{"formula": "β-Si3N4(0001) with 6.0 NH2 and 6.0 NH per nm²", "case": "band of the less bonded N-H stretch of hydrogen-bonded NH2 bonded to Hf and Si (one mode per cell) at the reacting site before the step N-HfCl3* + N2H4 → N-HfCl2(NHNH2)* + HCl (earlier: HfCl4 binds at N-H and loses Cl as HCl), 1.5 nm² cell", "xc": "r2SCAN+rVV10", "bond length averaged over the stretching bonds [Å]": 1.017, "bond-projected interatomic force constant in Cartesian coordinates [eV/Å²]": 39.4, "hydrogen-bonded H···Cl separation [Å]": 2.51}
{"formula": "zinc-blende ZnSe", "sg": "F-43m", "case": "N on Se's site next to a vacancy of Se, in its lowest form at each charge", "xc": "r²SCAN", "remark": "not checked against measurements", "V_rel (q = -1, EF = VBM) [Å^3]": -53.6, "relaxation volume ΔV_rel of the -1 charge state, Fermi energy at the conduction band edge [Å^3]": -64.1, "minimum dE_f/dε over defect orientations for biaxial tensile strain in the (001) plane, q = -1, EF at the VBM [meV/%]": 151, "upper bound over defect orientations of the formation energy change per unit tensile biaxial strain in the (001) plane, charge -1, Fermi level at VBM [meV/%]": 195, "lowest slope of formation energy vs. tensile strain among defect orientations, uniaxial stress along [110], charge -1, Fermi level at the valence band maximum [meV/%]": 38, "maximum strain derivative of the defect formation energy over orientations, uniaxial tension along [110], charge state -1, Fermi level at the VBM [meV/%]": 126}
{"formula": "elementary step CH₃CH(CH₃)OH* → CH₃CH(CH₂)OH* + H* on Br-covered Mo(110) with 5.3 preadsorbed Br atoms per nm²", "case": "1.12 nm² cell", "xc": "optB88-vdW//rev-vdW-DF2", "remark": "the same calculation in rev-vdW-DF2 missed its lab check on clean surfaces' barriers; any barrier to entering the layer is left out", "energy of the activated complex relative to the reactant in the gas phase [eV]": 0.12}
{"formula": "interfacial V in the Cu(111)/N-TiN(111) coincidence interface (N-terminated TiN)", "case": "most stable site, one solute atom per 0.66 nm², matched at 4:3 surface cells, rotated by 30°, TiN strained by -2.4% and -2.4%", "xc": "r²SCAN", "remark": "an idealized interface, with no sites tried inside the TiN; the two sides sheared, so it depends on the coverage", "shortest V-N distance from the solute [Å]": 1.88, "shortest V-Cu distance from the solute [Å]": 2.53, "Bader charge of the V solute [e]": 1.49, "atomic magnetic moment of the V solute, Hirshfeld partitioning [μB]": 0.85, "atomic volume of the V solute (Voronoi) [Å^3]": 10.5}
{"formula": "surface-fluorinated monoclinic HfO₂(1̄11) (F coverage: 18.3 atoms/nm²)", "case": "ligand transfer F* + AlCl2(CH3) → Cl* + AlFCl(CH3), which hands Cl to a top Hf atom (originally bonded to 5 F and 3 O), 1.31 nm² cell", "xc": "ωB97M-V//r2SCAN+rVV10", "remark": "r2SCAN+rVV10 missed its lab check on barriers; a higher saddle may lie on the way; a lower path may exist; a more strongly bound state lies off this path; other bonds change too; the barrier may be largely the molecule's release from another site; the starting site has a lower form; the surface is metastable, as it has a lower form", "Ea,overall (largest rise from any state to a later one, incl. desorption) [eV]": 1.89}
{"formula": "otherwise clean AlAs(110)", "case": "reaction C2H5* + H* → C2H6(g) (recombinative desorption) at two bonded surface atoms (Al-C2H5 and As-H), 1.36 nm² cell", "xc": "transition-state theory on HSE06-D3(BJ)//r2SCAN+rVV10", "remark": "r2SCAN+rVV10 missed its lab check on barriers; a higher saddle may lie on the way", "log10 k (k in s⁻¹) at 400 °C": 3.2, "log10 k (k in s⁻¹) at 550 °C": 4.9, "log10 k (k in s⁻¹) at 700 °C": 6.2}
{"formula": "β-Ga2O3", "sg": "C2/m", "case": "Mo on Ga's site, charge +2, spin 1/2, on the Ga site with 6 O at a mean 2.00 Å, about Cs symmetry, nucleus: Ga with 4 O at 1.82 to 1.91 Å, 3.52 Å from the atom with the most spin, mean of 2 alike", "xc": "HSE", "⁶⁹Ga nuclear quadrupole coupling eQV_zz/h [MHz]": 24.1, "quadrupolar asymmetry parameter ηQ": 0.26, "Voronoi atomic spin population ρ [electrons]": 0.001, "atomic p spin population ρp (PAW sphere) [electrons]": 0.001}
{"formula": "gas-phase conversion of Hf(CH₃O)₄ to Hf(CH₃O)₃(CH₃S) via protonolysis by CH₃SH with release of CH₃OH", "xc": "ωB97X-D3(BJ)", "new Hf–S bond length in the first product [Å]": 2.44, "Hf–S Mayer bond order in the first product (new bond)": 1.00, "Hirshfeld atomic charge of hafnium in product 1 [e]": 0.77, "d(H–O) of the new bond in the second product [Å]": 0.96, "H-O Mayer BO (bond formed, product 2)": 0.98}
{"formula": "amorphous In-Ga oxide (In:Ga = 2:1)", "case": "O atom (bonded to 2 In and 1 Ga; 3.61 Å from the defect) at an O vacancy (charge 0; the missing O was bonded to 2 In and 2 Ga; nearest metals In at 1.8 Å, Ga at 1.8 Å, In at 2.1 Å, Ga at 2.3 Å and Ga at 3.7 Å)", "xc": "LAK on r2SCAN geometries", "remark": "such values missed their lab check; a learned potential made the glass", "oxygen-17 quadrupolar coupling C_Q [MHz]": 4.34}
{"formula": "the reaction AlH(CH3)2* → Al(CH3)2* + H* on Al/Co-terminated CoAl(110) precovered with 14.3 Al per nm²", "case": "0.91 nm² cell", "xc": "RPBE//rev-vdW-DF2", "remark": "this method puts whole depositions too far uphill; it may split as it lands; an adsorbed state may be short-lived", "reaction energy for separately adsorbed reactants and products [eV]": 0.09}
{"formula": "a-In-Zn-O (cation ratio In:Zn = 2:1)", "case": "O atom (neighbours Zn at 2.01 Å (which has 4 O), In at 2.03 Å (4 O), In at 2.17 Å (6 O), In at 2.23 Å (6 O); 3.92 Å from the defect) at an O vacancy (charge +2; the missing O was bonded to 3 In and 1 Zn; nearest metals In at 2.3 Å, Zn at 2.4 Å, In at 2.7 Å, In at 2.8 Å and In at 3.0 Å)", "xc": "LAK ΔSCF on r2SCAN geometries", "remark": "not checked against measurements; a learned potential made the glass; includes a lasting rearrangement of the glass; without the cell's charged background, about 0.2 eV higher per unit of positive charge", "O 1s binding energy relative to the average for oxygen in the defect-free film [eV]": 0.71}
{"formula": "α-cristobalite SiO₂(101) surface with a coverage of 4.9 Cl/nm²", "case": "etch step (*O)2SiCl2 + HCl(g) + H2O(g) → (*O)SiCl3 + *OH + H2O(g) (HCl breaking the Si-O back bond, with H2O as the proton's relay; once the site has reacted with 1 HCl), 1.63 nm² cell", "xc": "r2SCAN+rVV10", "remark": "this method missed its lab check on barriers", "energy barrier from the adsorbed reactants to the transition state [eV]": 1.51, "transition-state energy relative to the separated reactants [eV]": 0.85, "ΔE‡_rev (adsorbed products → TS) [eV]": 0.64, "effective activation energy Ea,eff (largest rise from any state to any subsequent state, desorption included) [eV]": 1.51}